First-principles data

When the (0 0 1) surface of BaSiSe$_3$ (space group C2/m, #12) (10.7 Å thick film) is calculated with HSE, the calculated smallest direct gap is 3.252 eV.
When BaVO3 (space group R-3m) is calculated with GGA-PBEsol (remark: doubtful: the k-mesh, or the interpolation on it, may be too coarse), the net magnetic moment μ is 0.04 μB/atom.